Simulation summary

Compound; System; Theory; Remark; Result
amorphous InGaZnO4 (a-InGaZnO4); "O atom (bonded to 2 Ga and 1 Zn; 2.70 Å from the defect) at an O vacancy holding two H (charge 0; as two H on metals; the missing O was bonded to 2 In and 1 Ga; nearest metals In at 2.0 Å, Ga at 2.0 Å, In at 2.9 Å, Ga at 3.6 Å and Ga at 3.9 Å)"; HSE06 on r²SCAN geometries; "such values missed their lab check; a learned potential made the glass; includes a lasting rearrangement of the glass"; electric quadrupole coupling constant C_Q of the O-17 nucleus 5.45 MHz
amorphous SiO2; one CO2 molecule, at one cell's lowest site, centred 2.8 Å from the nearest atom of the undisturbed glass, closest contact C to O 2.84 Å, at rest; r²SCAN+rVV10; a learned potential made the glass; "harmonic wavenumber ν̃ of the 7th highest guest mode in a rigid glass matrix 70 cm^-1; harmonic wavenumber ν̃ of the 8th highest guest mode in a rigid glass matrix 50 cm^-1; harmonic wavenumber ν̃ of the 9th highest guest mode in a rigid glass matrix 40 cm^-1"